Computed values

compound & case & functional & remark & O K-edge XAS onset shift vs. the same atom in the defect-free structure [eV] & centre-of-gravity shift of the O K-edge absorption spectrum with respect to the same atom in the defect-free cell [eV] \\
\hline
low-density amorphous InGaZnO$_4$ (4.75 g/cm³) & O atom (of a hydroxyl; neighbours Ga at 1.87 Å (which has 4 O), Ga at 1.90 Å (4 O); H at 1.000 Å; 1.0 Å from the defect) at interstitial H (charge +1; as a hydroxyl; nearest metals Ga at 2.5 Å, Ga at 2.5 Å, Zn at 2.6 Å, In at 2.9 Å and In at 3.2 Å) & r2SCAN with a full core hole & such values missed their lab check; a learned potential made the glass; the structure isn't a minimum in HSE06 & 1.91 & 1.28 \\
amorphous Ga-Zn oxide (Ga:Zn = 1:2) & O atom (of a hydroxyl; neighbours Zn at 1.99 Å (which has 4 O), Zn at 2.01 Å (4 O), Zn at 2.03 Å (5 O); H at 0.985 Å; 0.99 Å from the defect) at interstitial H (charge +1; as a hydroxyl; nearest metals Zn at 2.4 Å, Zn at 2.4 Å, Zn at 2.4 Å, Ga at 2.6 Å and Zn at 2.8 Å) & r2SCAN with half a core hole & such values missed their lab check; a learned potential made the glass; includes a lasting rearrangement of the glass & 1.81 & 1.74 \\